Computed values

When Pd6B (space group Fddd) is calculated with DFT (r2SCAN) (remark: −0.40 eV on another face), the difference in adsorption energies (H minus O) at the r²SCAN level is -1.83 eV.